First-principles data

Calculations on the first transition state in the aqueous cleavage of the Si-O bond of SiH3-OSiH3 (a cluster model of hydrogen silsesquioxane) by OH⁻ (3 further explicit waters, etchant at 1 mol/L, associative path; at this point: Si-O forms and H transfer) with B3LYP-D4/C-PCM yield a Si–O distance to the leaving group of 1.740 angstrom, an imaginary frequency magnitude of 191 cm⁻¹, a d(Si–O) of the forming bond of 2.122 angstrom and an angle θ between the incipient bond and the bond to the leaving group (LG) of 177 deg.